Simulation summary

## α-cristobalite SiO2(101) with 4.9 single silanols per nm², reaction O-H* + SiMe3(NHSiMe3) + MeNH2 → O-SiMe3* + SiMe3(NH2) + MeNH2 (first ligand exchange), 1.63 nm² cell
RPBE//r2SCAN+rVV10 results
remark: not checked against measurements
co-adsorption energy of both molecules before reaction (negative if bound): -0.10 eV
reaction energy (from the separated reactants to the separated products): -0.52 eV
reaction energy (from the separated reactants to the separated products, at the best site found): -0.51 eV